DFT results

Pb6SeTe5 [P-3m1] (+1% uniaxial strain along [11-20]) was studied in LAK (remark: doubtful), where its electron effective mass equals 0.19 m_0.

Within rSCAN, ordered AlP0.75As0.25 [#121] is found to have an electron effective mass of 0.31 m_0.

Within r²SCAN, PbCdSe2 [#160] (remark: doubtful) is found to have an electron effective mass of 0.26 m_0.

Within PBEsol, orthorhombic ZnSiN2 (ε_[010] = -2%, uniaxial) is found to have an electron effective mass of 0.34 m_0.

Within mBJ, AlBN2 [P3m1] (at 4 GPa) is found to have an electron effective mass of 0.50 m_0.

Within r²SCAN, ordered InP0.8As0.2 [#119] ((001) in-plane biaxial strain of +1.5%, no out-of-plane cell relaxation) is found to have an electron effective mass of 0.05 m_0.

HgP2 [#96] was studied in PBEsol, where its electron effective mass equals 0.19 m_0.

Within PBE, a nanosheet of SnSb2Te4 (+1.5% equibiaxial in-plane strain) is found to have an electron effective mass of 0.10 m_0.